Calculated properties

[r²SCAN] ScAl35N36 [P3m1]: E_f = -1.6 eV atom⁻¹
[r²SCAN] Mo₆NiS₈ [P1̄]: E_f = -0.7 eV atom⁻¹
[r²SCAN] W₉C [Pmn2₁]: E_f = 0.0 eV atom⁻¹
[r2SCAN+rVV10] Mn₂RbAsTe [I4mm]: E_f = -0.8 eV atom⁻¹
[r2SCAN+rVV10] BiAl₅P₄ [Pmm2]: E_f = -0.5 eV atom⁻¹
[r2SCAN+rVV10] Bi₅LaO₉ [Cm]: E_f = -1.7 eV atom⁻¹
[r²SCAN] ZrNiN₂ [Cmcm]: E_f = -1.0 eV atom⁻¹
[r2SCAN+U] Ti₂Fe₂O₇ [Cm]: E_f = -2.4 eV atom⁻¹
[r²SCAN] Al₃SrB [Pmmm]: E_f = -0.3 eV atom⁻¹
[r²SCAN] CuGeC [P-3m1]: E_f = 0.7 eV atom⁻¹
[r2SCAN+U] BaCu₂B₂O₆ [I4̄2m]: E_f = -2.2 eV atom⁻¹
[r²SCAN] GaInCa₂ON₂ [Pnma]: E_f = -1.3 eV atom⁻¹